Computed values

AlGaP2 (space group No. 156), +1% axial strain in the [11-20] direction
functional: r²SCAN
mean transverse strain: -0.227 %

Ba2SSe (space group R-3m), -2.4% uniaxial strain along [0001]
functional: HSE06
mean transverse strain: 0.760 %

NiBa3O4 (space group No. 167), +1.2% axial strain in the [11-20] direction
functional: r²SCAN
mean transverse strain: -0.385 %

AlCuBaSi2 (space group No. 119), +0.8% axial strain in the [001] direction
functional: r²SCAN
mean transverse strain: -0.219 %

Ca2BaBr6 (space group No. 162), -1.2% axial strain in the [0001] direction
functional: HSE06
mean transverse strain: 0.386 %

Ti2HgZnO6 (space group No. 146), -1.2% axial strain in the [0001] direction
functional: r²SCAN
mean transverse strain: 0.254 %

AlGa3N2P2 (space group No. 156), +0.75% axial strain in the [11-20] direction
functional: PBEsol
mean transverse strain: -0.214 %

Ge3Si11 (space group No. 160), +1.6% axial strain in the [1-100] direction
functional: HSE06
mean transverse strain: -0.308 %

PbSnIn2 (space group No. 119), +1% axial strain in the [010] direction
functional: r²SCAN
mean transverse strain: -0.418 %

RhIrBaO6 (space group No. 149), -0.5% axial strain in the [0001] direction
functional: r²SCAN
mean transverse strain: 0.076 %

In6P3AsSb2 (space group No. 156), -1% axial strain in the [1-100] direction
functional: r²SCAN
mean transverse strain: 0.298 %

NiPd2 (space group No. 139), +1% axial strain in the [001] direction
functional: r²SCAN
mean transverse strain: -0.409 %